Computed values

* MgPbLi$_{2}$Cl$_{6}$ (R3): r2SCAN + SOC valence spin splitting 17 meV, conduction spin splitting 130 meV